{"formula": "Pt3Pd", "sg": "I4/mmm", "case": "+3% biaxial strain in the (001) plane, other dimensions held", "xc": "PET-OMAD-S (machine-learned potential)", "energy relative to the unstrained cell [meV/atom]": 38.77, "mean in-plane stress, positive in tension [GPa]": 13.23}